GeSiC2 [R3m], -3.6% biaxial strain in the (11-20) plane
functional: PBEsol on HSE06 bands + spin-orbit coupling
remark: doubtful
electron mobility at 300 K (in the strained plane, on average): 661.8 cm²/(V s)
hole mobility at 300 K (mean over directions): 554.9 cm²/(V s)
hole mobility at 300 K (in the strained plane, on average): 575.8 cm²/(V s)
hole mobility at 300 K (normal to the strained plane): 513.1 cm²/(V s)